Simulation summary

Within rev-vdW-DF2//r2SCAN+rVV10, the etch step (*O)3SiF + HF(g) + H2O(g) → (*O)2SiF2 + *OH + H2O(g) (HF breaking the Si-O back bond, with H2O as the proton's relay; biaxially strained by +2%) on α-cristobalite SiO₂(101) surface with 4.9 single silanols/nm² (1.70 nm² supercell) (remark: r2SCAN+rVV10 missed its lab check on barriers; a better way to the gas may need less; a higher saddle may lie on the way; a lower path may exist) is found to have an overall reaction barrier, taken as the greatest climb from any state to a later one on the energy profile including desorption of 1.27 eV.
The reaction O-H* + InMe3 → O-InMe2* + CH4 (first ligand exchange) on hydroxylated bixbyite In₂O₃(111) surface with a bridging OH density of 3.4 nm⁻² (surface cell area 1.78 nm²) was studied in RPBE//r2SCAN+rVV10 (remark: r2SCAN+rVV10 missed its lab check on barriers; the path ends above the lowest product, and the step's own rise may be far lower), where its energetic span of the reaction path, desorption included (largest rise from any state to a later one) equals 0.47 eV.
Within HSE06-D3(BJ)//r2SCAN+rVV10, the reaction O-H* + Sb(NMe2)3 → O-Sb(NMe2)2* + HNMe2 (first ligand exchange) on OH-terminated α-Al₂O₃(0001) with a bridging-OH coverage of 15.3 per nm² (surface cell area 1.37 nm²) (remark: r2SCAN+rVV10 missed its lab check on barriers; includes a rearrangement after desorption) is found to have an energetic span of the reaction path, desorption included (largest rise from any state to a later one) of 0.74 eV.
Within BEEF-vdW on rescaled rev-vdW-DF2 geometries, out-diffusion of B toward the Ni-terminated δ-Ni₂Si(100) surface (cell convention b < a < c, B, 1.9 nm⁻², most stable site with depth d ≤ 2.15 Å → most stable site on the surface) (remark: not checked against measurements) is found to have an overall activation energy (no ZPE) of 1.23 eV.
The etch step *OH + *OH → *O + H2O(g) (H2O forming from OH and a neighbouring OH; once the site has reacted with 2 HCl) on IrO₂ (110) surface, no adsorbates (surface unit cell of 1.20 nm²) was studied in RPBE//r2SCAN+rVV10 (remark: not checked against measurements; a better way to the gas may need less; a structure isn't fully relaxed; its electronic state is in doubt; the initial surface may have a lower form), where its effective barrier including desorption, defined as the largest rise from any state to a later state equals 2.58 eV.
Within HSE06-D3(BJ)//r2SCAN+rVV10 with a ωB97M-V cluster correction, the etch step (*Si)(*SiH)2Si• + F2(g) → (*Si)(*SiH)2SiF + F(g) (the dangling bond taking F from F2) on Si(110) with a single hydrogen atom chemisorbed on each first-layer silicon atom (1.25 nm² supercell) (remark: r2SCAN+rVV10 missed its lab check on barriers; no saddle was found; other bonds change too; semilocal DFT tends to lower or remove radicals' barriers) is found to have an overall reaction barrier, taken as the greatest climb from any state to a later one on the energy profile including desorption of 3.60 eV.
O diffusion toward the bulk at the Ru(101̄0) surface (adsorbed oxygen at 14.4 atoms per nm² (10 per cell), only the most loosely bound atom leaving the adlayer, from its most favorable surface site to its most favorable site at most 2.15 Å below the surface) was studied in r2SCAN+rVV10 on rescaled rev-vdW-DF2 geometries (remark: not checked against measurements; metastable, as a structure with a displaced host atom lies lower), where its overall activation energy (no ZPE) equals 0.80 eV.
Within r2SCAN+rVV10, the ligand transfer F* + NbCl5 → Cl* + NbFCl4, which hands Cl to a top La atom (originally bonded to 9 F) on (0001) LaF₃ surface (surface unit cell of 1.33 nm²) (remark: this method missed its lab check on barriers; a higher saddle may lie on the way; a lower path may exist; a more strongly bound state lies off this path) is found to have an effective barrier including desorption, defined as the largest rise from any state to a later state of 1.37 eV.